{"compound": "gas-phase electron-impact dissociative ionization NiCl(NH2) + e⁻ → NH2⁺ + NiCl + 2e⁻", "method": "B2GP-PLYP-D3(BJ)//ωB97X-D3(BJ)", "remark": "not checked against measurements; spin-contaminated; an electronic state is unsure", "thermochemical threshold energy at 0 K [eV]": 14.69}
{"compound": "dissociative (e,2e) reaction of gas-phase OsF2 leading to neutral OsF and the F⁺ ion", "method": "CCSD(T)//ωB97X-D3(BJ)", "remark": "not checked against measurements; includes a large, rough spin-orbit shift", "thermochemical threshold energy at 0 K [eV]": 22.50}
{"compound": "the gas-phase ion-pair formation e⁻ + Hf(NH2)(NMe2) → Hf(NMe2)⁺ + NH2⁻ + e⁻", "method": "CCSD(T)//ωB97X-D3(BJ)", "remark": "not checked against measurements; spin-contaminated", "thermochemical threshold energy at 0 K [eV]": 9.68}
{"compound": "gas-phase dissociative ionization e⁻ + GeCpMe3 → GeCpMe2 + CH3⁺ + 2 e⁻", "method": "ωB97M-V//ωB97X-D3(BJ)", "remark": "not checked against measurements", "thermochemical threshold energy at 0 K [eV]": 13.15}